Computed values

TaNbIr6 (P-6m2), +4.5% biaxial strain in the (0001) plane
functional: hybrid DFT (HSE06)
density of states within about 0.2 eV of the Fermi energy: 0.311 states/eV per atom